DFT results

Cd1 Cl8 Mn2 Sr1 (space group P2/m, monoclinic) by r2SCAN+U+rVV10 => electric field gradient (EFG) V$_{zz}$ at manganese nuclei 1.27 ×10²¹ V/m², asymmetry parameter of the electric field gradient at Mn 0.23, Mn quadrupolar coupling constant C$_Q$ (absolute value) 10.1 MHz, highest nuclear quadrupole resonance frequency of manganese 3.01 MHz